scalar-relativistic CCSD(T) predicts that an isolated pair of neutral V and Kr atoms (lowest electronic state found, spin-unrestricted) (remark: less sure, as one determinant describes the pair poorly; unlike r2SCAN's) has a N<sub>α</sub> − N<sub>β</sub> at R = 1.5 Å of 3.